formula; space group; functional; result
TaO(PO4); P4/nmm; PBE0; magnetization M 0.0 μB per atom
rhombohedral (H3O)Ge2HBr2; R3m; r2SCAN+rVV10; energy relative to the most stable decomposition products 72 meV atom⁻¹
KY2InTe4; R-3m; r2SCAN+rVV10; magnetization M 0.0 μB per atom
triclinic BiCuW2O8; P-1; a calculation of effective masses (r2SCAN on HSE06's structure, without spin-orbit coupling); "hole effective mass in the lightest direction 3.14 m0; hole effective mass in the heaviest direction 28.5 m0; VB1–VB2 splitting at the VBM 0.63 eV; closest approach in energy of the next band to the lowest conduction band in the vicinity of the CBM 0.29 eV; minimum splitting between the top two valence bands near the VBM 0.44 eV"